{"compound": "the gas-phase dissociative ionization e⁻ + CrO2Et2 → Cr(O)Et2 + O⁺ + 2 e⁻", "method": "CCSD(T)//ωB97X-D3(BJ)", "remark": "not checked against measurements; some of this molecule's thresholds have a large triples correction", "thermodynamic threshold (T = 0 K) [eV]": 19.27}
{"compound": "gas-phase e⁻ + WOCl₄(OC4H8) → WOCl₄ + [OC4H8]⁺ + 2 e⁻", "system": "thf: tetrahydrofuran", "method": "r²SCAN-D4//ωB97X-D3(BJ)", "remark": "not checked against measurements", "thermodynamic threshold (T = 0 K) [eV]": 9.75}
{"compound": "the gas-phase dissociative electron attachment e⁻ + GaCl2(iPr-amd) → GaCl(iPr-amd) + Cl⁻", "system": "iPr-amd: N,N'-diisopropylacetamidinato", "method": "B2GP-PLYP-D3(BJ)//ωB97X-D3(BJ)", "remark": "not checked against measurements", "thermodynamic threshold (T = 0 K) [eV]": 1.06}
{"compound": "gas-phase dissociative ionization e⁻ + Ti(NMe2)4 → Ti(NMe2)3 + NMe2⁺ (rearranged) + 2 e⁻", "method": "PBE0-D3(BJ)//ωB97X-D3(BJ)", "remark": "not checked against measurements", "thermodynamic threshold (T = 0 K) [eV]": 9.14}
{"compound": "the gas-phase ion-pair formation e⁻ + CrCp(NH2) → CrCp⁺ + NH2⁻ + e⁻", "method": "CCSD(T)//ωB97X-D3(BJ)", "remark": "not checked against measurements", "thermodynamic threshold (T = 0 K) [eV]": 9.45}
{"compound": "gas-phase dissociative electron attachment e⁻ + WCl5(NMe3) → WCl4(NMe3)⁻ + Cl", "method": "B2GP-PLYP-D3(BJ)//ωB97X-D3(BJ)", "remark": "not checked against measurements", "thermodynamic threshold (T = 0 K) [eV]": 0.84}
{"compound": "the gas-phase dissociative electron attachment e⁻ + SiPhF2 → SiF2 + Ph⁻", "method": "CCSD(T)//ωB97X-D3(BJ)", "remark": "not checked against measurements", "thermodynamic threshold (T = 0 K) [eV]": 1.06}
{"compound": "gas-phase dissociative ionization e⁻ + BMe2(NC4H8) → BMe(NC4H8)⁺ + CH3 + 2 e⁻", "system": "ligand: pyrrolidino", "method": "CCSD(T)//ωB97X-D3(BJ)", "remark": "not checked against measurements", "thermodynamic threshold (T = 0 K) [eV]": 9.91}
{"compound": "gas-phase dissociative electron attachment e⁻ + GaMe2(SiCl3) → GaMe(SiCl3) + CH3⁻", "method": "CCSD(T)//ωB97X-D3(BJ)", "remark": "not checked against measurements", "thermodynamic threshold (T = 0 K) [eV]": 3.15}
{"compound": "gas-phase ion-pair formation e⁻ + SiH2(NMe2) → SiH2⁻ + NMe2⁺ (rearranged) + e⁻", "method": "CCSD(T)//ωB97X-D3(BJ)", "remark": "not checked against measurements", "thermodynamic threshold (T = 0 K) [eV]": 7.64}
{"compound": "gas-phase dissociative ionization e⁻ + Hf(NMe2)3(OEt) → Hf(NMe2)2(OEt) + NMe2⁺ (rearranged) + 2 e⁻", "method": "PBE0-D3(BJ)//ωB97X-D3(BJ)", "remark": "not checked against measurements", "thermodynamic threshold (T = 0 K) [eV]": 9.79}
{"compound": "the gas-phase dissociative ionization e⁻ + Mo(EtCp)H2 → MoH2⁺ (rearranged) + EtCp + 2 e⁻", "method": "CCSD(T)//ωB97X-D3(BJ)", "remark": "not checked against measurements", "thermodynamic threshold (T = 0 K) [eV]": 10.63}
{"compound": "gas-phase dissociative ionization e⁻ + Pt(CO)2(NCMe) → Pt(CO)(NCMe)⁺ + CO + 2 e⁻", "system": "NCMe: acetonitrile", "method": "CCSD(T)//ωB97X-D3(BJ)", "remark": "not checked against measurements", "thermodynamic threshold (T = 0 K) [eV]": 8.49}
{"compound": "gas-phase dissociative electron attachment e⁻ + BCpMe2 → BMe2⁻ + Cp", "method": "PBE0-D3(BJ)//ωB97X-D3(BJ)", "remark": "not checked against measurements", "thermodynamic threshold (T = 0 K) [eV]": 3.65}
{"compound": "the gas-phase dissociative ionization e⁻ + CoFCl(tmeda) → CoCl(tmeda) + F⁺ + 2 e⁻", "system": "tmeda: tetramethylethylenediamine", "method": "PBE0-D3(BJ)//ωB97X-D3(BJ)", "remark": "not checked against measurements", "thermodynamic threshold (T = 0 K) [eV]": 22.55}
{"compound": "gas-phase dissociative ionization e⁻ + AlF3(PMe3) → AlF2(PMe3)⁺ + F + 2 e⁻", "method": "CCSD(T)//ωB97X-D3(BJ)", "remark": "not checked against measurements", "thermodynamic threshold (T = 0 K) [eV]": 12.73}
{"compound": "the gas-phase dissociative electron attachment e⁻ + MnCp(C2Me2)(CO) → MnCp(C2Me2)⁻ + CO", "system": "C2Me2: 2-butyne", "method": "B2GP-PLYP-D3(BJ)//ωB97X-D3(BJ)", "remark": "not checked against measurements; a ground state's spin is unsure; spin-contaminated; an electronic state is unsure", "thermodynamic threshold (T = 0 K) [eV]": 0.85}
{"compound": "the gas-phase dissociative electron attachment e⁻ + InMe2(SiCl3) → InMe(SiCl3) + CH3⁻", "method": "CCSD(T)//ωB97X-D3(BJ)", "remark": "not checked against measurements", "thermodynamic threshold (T = 0 K) [eV]": 2.64}
{"compound": "the gas-phase dissociative ionization e⁻ + BCpMe2 → BMe2⁺ + Cp + 2 e⁻", "method": "B2GP-PLYP-D3(BJ)//ωB97X-D3(BJ)", "remark": "not checked against measurements", "thermodynamic threshold (T = 0 K) [eV]": 9.64}
{"compound": "gas-phase dissociative ionization e⁻ + AsCl2(OiPr) → AsCl(OiPr)⁺ + Cl + 2 e⁻", "method": "CCSD(T)//ωB97X-D3(BJ)", "remark": "not checked against measurements", "thermodynamic threshold (T = 0 K) [eV]": 10.87}
{"compound": "gas-phase dissociative ionization e⁻ + Co(CO)2(NO)(thf) → Co(CO)(NO)(thf) + CO⁺ + 2 e⁻", "system": "thf: tetrahydrofuran", "method": "PBE0-D3(BJ)//ωB97X-D3(BJ)", "remark": "not checked against measurements", "thermodynamic threshold (T = 0 K) [eV]": 15.15}
{"compound": "Mg(NiPr₂) + Cl⁻ channel of DEA to gaseous MgCl(NiPr₂)", "method": "r²SCAN-D4//ωB97X-D3(BJ)", "remark": "not checked against measurements", "thermodynamic threshold (T = 0 K) [eV]": 1.30}
{"compound": "the gas-phase dissociative electron attachment e⁻ + GaF3(NHMe2) → GaF3⁻ + HNMe2", "method": "CCSD(T)//ωB97X-D3(BJ)", "remark": "not checked against measurements", "thermodynamic threshold (T = 0 K) [eV]": 0.12}
{"compound": "gas-phase dissociative electron attachment e⁻ + AlMe2(NC4H8) → AlMe(NC4H8) + CH3⁻", "system": "ligand: pyrrolidino", "method": "B2GP-PLYP-D3(BJ)//ωB97X-D3(BJ)", "remark": "not checked against measurements", "thermodynamic threshold (T = 0 K) [eV]": 3.54}